Computed values

OFR2 predicts that VMo5Ni2 (space group P-4m2) (remark: doubtful: it includes the strain energy of another functional's geometry) has a ΔE_mix vs. Pm-3n V3Ni and Pm-3n Mo3Ni of 2.983 meV atom⁻¹.